Crystal  System  Functional  Remark  Result
monoclinic Ga2O3  complex formed by an O vacancy and Ca at the Ga position (VO–CaGa), charge +1, on the Ga site with 4 O at 1.84 to 1.87 Å, the O site with 3 Ga at 1.84 to 1.94 Å and the Ga site with 6 O at 1.94 to 2.07 Å, atom: Ga with 5 O at 1.83 to 2.31 Å, part of the defect  r2SCAN ΔSCF  such values missed their lab check, which had only other elements  core-level Ga 2p binding-energy shift (relative to the mean over Ga's sites in the perfect crystal) 1.00 eV; initial-state part of the Ga 2p shift (relative to the mean over Ga's sites in the perfect crystal) 1.11 eV; final-state (screening) part of the Ga 2p shift (relative to the mean over Ga's sites in the perfect crystal) -0.11 eV
amorphous In-Ga-Zn oxide (In:Ga:Zn = 1:2:1)  nearest metal to an H on metal at an O vacancy holding two H (charge 0)  HSE06 ΔSCF on r2SCAN geometries  not checked against measurements; a learned potential made the glass; some sites include a lasting rearrangement of the glass  core-level Ga 2p binding-energy shift (relative to its element's mean in the defect-free film, mean over 9 sites where that is Ga) -0.08 eV; core-level Ga 2p binding-energy shift (relative to its element's mean in the defect-free film, lowest of 9 sites where that is Ga) -0.44 eV; core-level Ga 2p binding-energy shift (relative to its element's mean in the defect-free film, highest of 9 sites where that is Ga) 0.28 eV; scatter (1σ) of the core-level Ga 2p binding-energy shift (over 9 sites where that is Ga) 0.24 eV; core-level Ga 2p binding-energy shift (relative to its element's mean in the defect-free film, mean over the 5 sites where it's bonded to 3 O and 1 H) -0.02 eV; core-level Ga 2p binding-energy shift (relative to its element's mean in the defect-free film, mean over the 4 sites where it's bonded to 4 O and 1 H) -0.16 eV
zinc-blende GaAs  complex formed by B at the Ga position and an As-on-Ga antisite defect (BGa–AsGa), charge +2, atom: Ga with 4 As at 2.43 to 2.50 Å, 3.9 Å from the defect  PBEsol ΔSCF on r2SCAN geometries  such values missed their lab check, which had only other elements; one k-point can split like atoms by about 0.3 eV  core-level Ga 2p binding-energy shift (relative to the perfect crystal) 0.48 eV
amorphous indium gallium zinc oxide with an atomic ratio of In:Ga:Zn = 1:4:1  Ga atom (neighbours O at 1.82, 1.82, 1.88 and 1.91 Å; nearest metal Ga at 2.83 Å; 2.61 Å from the defect) at interstitial H (charge +1; as a hydroxyl; nearest metals Zn at 2.4 Å, Ga at 2.6 Å, In at 2.7 Å, Ga at 2.9 Å and Ga at 3.3 Å)  LAK ΔSCF on r2SCAN geometries  not checked against measurements; a learned potential made the glass; without the cell's charged background, about 0.2 eV higher per unit of positive charge  core-level Ga 2p binding-energy shift (relative to its element's mean in the defect-free film) 0.31 eV